compound & space group & functional & magnetic polarization J [T] & P(EF) [%] \\
\hline
La5Sn2Si & Pbam & r2SCAN & 0.12 & 34 \\